First-principles data

Task: estimate the HSE06@PBE result for Cs3As (Fm-3m) (at 2 GPa).
Answer: calculated band gap 1.38 eV

Q: What does WC give for TaNbCr4 (F-43m)?
A: The calculated band gap is 0.00 eV.